DFT results

ScCuGa<sub>2</sub> in #63; BEEF-vdW; E<sub>form</sub>: -0.44 eV atom⁻¹
Mn<sub>7</sub>Cr in #139; r2SCAN (remark: doubtful); C<sub>13</sub>: 70.74 GPa; C<sub>33</sub>: 224.8 GPa; C<sub>44</sub>: 116.8 GPa; maximum local spin moment: 3.595 μ_B; ν (Hill average): 0.181; polycrystalline longitudinal sound velocity: 6.003 km s⁻¹
ScWN<sub>3</sub> in #12; HSE06; calculated minimum direct band gap: 1.527 eV
ZrIr<sub>7</sub> in #225; HSE06; density of states within about 0.2 eV of the Fermi energy: 0.440 states/eV per atom
BaAlBr<sub>6</sub> in #225, at 3 GPa; LDA; density of states within about 0.2 eV of the Fermi energy: 0.983 states/eV per atom
C<sub>20</sub>H<sub>18</sub> in #5; HLE16; electron effective mass: 4.24 m₀
ordered W<sub>0.5</sub>Mo<sub>0.5</sub> in #67; PBEsol; volume per atom: 15.5 Å³/atom
ZnAs2Te in R3m, -0.5% biaxial strain in the (0001) plane; r²SCAN+D4; volume per atom: 24.8 Å³/atom
YTiTa<sub>2</sub>O<sub>8</sub> in #82; MACE-MPA-0 (machine-learned potential); volume per atom: 11.4 Å³/atom
Ga<sub>3</sub>Al<sub>5</sub>N<sub>7</sub>P in #156; HSE06; calculated band gap: 0.00 eV
C3H5NS2 in P-1; HSE06+D3; longest S bond length in the first coordination shell: 1.806 Å
tetragonal perovskite potassium niobium oxide, +3.6% shear strain between [110] and [001]; PBEsol; strain energy: 3.250 meV/atom; stress in shear: 2.853 GPa